At the MS-PBEl level, Sn substituting for In (site 1 of 3) in AuInBi (P3m1) (1 in 12) (remark: doubtful: it includes the strain energy of another functional's geometry) shows a substitutional energy of 0.1 eV. According to DFT-LDA, indium on the germanium site (InGe) (site 8 of 9) in ordered Ge₀.₅₆₂₅Si₀.₄₃₇₅ (Cm) (1/18 substitution) (remark: doubtful: it includes the strain energy of another functional's geometry) has a substitutional energy of 0.8 eV. According to r²SCAN, nitrogen on the carbon site (NC) (next to 3 Nb and 1 Si) in Nb₂TaSiC₄ (P3m1) (1/16 substitution) has a substitutional energy of -1.8 eV. At the DFT-LDA level, tungsten on the zirconium site (WZr) (next to 4 Hf, 4 Zn and 4 Zr) in Zn₃Zr₄Hf (P4/mmm) (1/16 substitution) (remark: doubtful: it includes the strain energy of another functional's geometry) shows a substitutional energy of 1.0 eV. According to GGA-PBEsol, gold on the silver site (AuAg) in Ag₂LaMg (P6₃/mmc) (1/16 substitution) has a substitutional energy of -1.0 eV. At the GGA-PBEsol level, V substituting for Sr in Sr2CuO3 (Immm) (1 in 10) (remark: doubtful: the cells may be in different spin or electronic states, so their differences needn't come from the stated change) shows a substitutional energy of 1.2 eV. At the PET-OMat-S (machine-learned potential) level, Cd substituting for Zn in Cu2ZnSiSe4 (Pmn21) (1 in 4) shows a substitutional energy of 0.2 eV. At the r²SCAN level, tellurium on the phosphorus site (TeP) in pyrite-type platinum diphosphide (1/32 substitution) shows a substitutional energy of 2.6 eV.